Computed values

[DFT-PBEsol] RbScTl2Cl6 [R3]: energy of formation = -1.67 eV per atom
[DFT-HSE06] BaCdOPo [P6_3mc], (11-20) surface, thickness t = 4.5 Å: surface energy = 0.25 J/m²
[PBEsol+D3] Cd5SSe3Te [R3m], (11-20) surface, 6.5 Å film (remark: doubtful: it includes the strain energy of another functional's geometry): surface energy = 0.54 J/m²
[DFT (LDA)] La2Pd2Au3 [C2/m], (001) surface, 6.7 Å film: work function = 4.92 eV
[r²SCAN+SOC] Ga3NAsSb [Cm], neutral point defect V(Ga) (site 1 of 3), calculated in a cell of 36 atoms: density of states within about 0.4 eV of the Fermi level = 0.165 states/eV per atom
[PBEsol+D3(BJ)] Sr2As [I4/mmm], (100) surface, thickness t = 4.8 Å: work function = 2.24 eV
[DFT (LDA)] barium stannate [R-3], (11-20) surface, thickness t = 11.4 Å: electron affinity = 3.34 eV [observed: BaSnO3 (Pm-3m): electron affinity 3.91 eV]
[DFT-PBEsol] Ta5RhPt4 [P4/mmm]: volume = 15.8 Å³ per atom